Formula, Symmetry, Case, measured, Functional, Remark, Result
HgTlF6, #2, "sheet, 1-layer slab", -, rev-vdW-DF2, -, workfunction 8.97 eV
high-pressure clinoenstatite (MgSiO3), C2/c, "Ge substituting for Si, 1 in 12", "undoped MgSiO3 (enstatite, Pbca): band gap 8.8 eV (300 K, normal-incidence specular reflectance)", PBEsol, doubtful: the cell isn't fully relaxed, calculated widest band gap in the vicinity of the Fermi level 4.266 eV; calculated HOMO-LUMO gap 4.266 eV
4Hb-TaSe2, P63/mmc, "Li substituting for Ta (site 1 of 2), 1 in 12", -, SCAN+rVV10, -, electronic DOS in a window of about ±0.4 eV centered on the Fermi energy 0.524 states/eV per atom
Ti2ZrMoSe8, #12, "sheet, 1-layer slab", -, r²SCAN, -, electronic DOS in a window of about ±0.2 eV centered on the Fermi energy 0.263 states/eV per atom; electron spin polarization in an energy window around EF 72.24 %; largest on-site spin moment 1.618 μ_B